Simulation summary

Na₂ZnPtO₄ (space group P2/m) / r2SCAN meta-GGA / mh* (∥ b) 0.75 m₀ / hole effective mass along a 1.5 m₀
SrGa3Cr9O19 (space group P63/mmc) / r²SCAN+U / m* of holes parallel to the (001) plane 25 m₀
LuSc(BO3)2 (space group R-3) / r2SCAN meta-GGA / m* of holes parallel to the (001) plane 1.5 m₀ / mh* (∥ c) 2.9 m₀
Li₃Y₃ZrSe₈ (space group R3̄m) / r2SCAN meta-GGA / m* of holes parallel to the (001) plane 2.0 m₀ / mh* (∥ c) 0.40 m₀
Fr₂K₃H₅ (space group C2/m) / r²SCAN+rVV10 / effective hole mass along a direction tilted 2° from the normal to the a–b plane 0.89 m₀ / hole mass 2° off the a-axis 2.0 m₀ / mh* (∥ b) 3.1 m₀
Gd₂SiI₂ (space group P3̄m1) / r²SCAN+rVV10 / m* of holes parallel to the (001) plane 0.88 m₀ / mh* (∥ c) 13 m₀
YAc(BO₃)₂ (space group C2/c) / r2SCAN meta-GGA / mh* (∥ b) 1.3 m₀ / hole effective mass along [101] 1.4 m₀ / effective mass of holes at an angle of 15° to [101̄] 7.5 m₀
Mg₂GaO₂(BO₃) (space group Pbam) / r2SCAN meta-GGA / hole effective mass along a 2.8 m₀ / mh* (∥ c) 3.0 m₀ / mh* (∥ b) 9.3 m₀
ErCo(CN)₆·4H₂O (space group Cmcm) / r²SCAN+rVV10 / hole effective mass along a 2.9 m₀ / mh* (∥ c) 3.1 m₀ / mh* (∥ b) 23 m₀
Cs₃RbV₂O₇ (space group C2/m) / r2SCAN meta-GGA / hole mass 5° off the a-axis 6.2 m₀ / mh* (∥ b) 13 m₀
PaOI (space group R3̄m) / r²SCAN+rVV10 / m* of holes parallel to the (001) plane 11 m₀
CsTl2AsO4 (space group Imm2) / r2SCAN meta-GGA / mh* (∥ b) 0.63 m₀ / mh* (∥ c) 1.8 m₀ / hole effective mass along a 6.3 m₀
Na2NpGeTe4 (space group P2/m) / r²SCAN+rVV10 / mh* (∥ b) 0.52 m₀ / mh* (5° from a*) 0.60 m₀ / hole effective mass at 5° from the c axis 1.5 m₀
Y₂CBr₂ (space group P3̄m1) / r²SCAN+rVV10 / m* of holes parallel to the (001) plane 1.4 m₀ / mh* (∥ c) 28 m₀
MnIn₂Se₃S (space group P1) / r²SCAN+rVV10 / hole effective mass at 2° from the c axis 0.56 m₀ / hole mass 11° off the (010) normal 1.8 m₀ / hole effective mass along a* 31 m₀
LiBaInF6 (space group P-31c) / r2SCAN meta-GGA / m* of holes parallel to the (001) plane 12 m₀ / mh* (∥ c) 9.6 m₀